Computed values

* elemental silicon [#227], (111) cleavage through a layer of interstitial Cu, Cu coverage 1.95 atoms nm⁻² or 1 per 4 primitive 1×1 cells, no net cell charge, cleavage through a 2.36 Å interlayer gap: PBEsol on rescaled r2SCAN geometries (remark: not checked against measurements; may depend on the slab's thickness; less certain, as the guest may lift the face's reconstruction) change in relaxed ideal work of fracture per Cu atom (energy at the new surface minus that in the bulk, negative if embrittling) -1.25 eV, relative change in relaxed cleavage energy compared with the pristine crystal -13.7 %